DFT results

periclase (MgO), C_O, charge +3, spin 1/2, about Cs symmetry, nucleus: Mg with 5 O at 1.88 to 2.32 Å and 1 C at 1.97 Å, 1.97 Å from the atom with the most spin
functional: hybrid DFT (HSE06)
remark: this charge is never the stable one; the isotropic part lacks core polarization
isotropic ²⁵Mg hyperfine coupling a: -28.1 MHz
axial ²⁵Mg hyperfine coupling b (A∥ = a + 2b): -3.37 MHz

α-Al2O3, Mg_Al, charge 0, spin 1/2, about C1 symmetry, nucleus: Mg with 6 O at 1.90 to 2.34 Å, part of the defect, 2.34 Å from the atom with the most spin
functional: r2SCAN on HSE06 geometries
remark: the isotropic part lacks core polarization
isotropic ²⁵Mg hyperfine coupling a: 1.96 MHz
axial ²⁵Mg hyperfine coupling b (A∥ = a + 2b): -0.31 MHz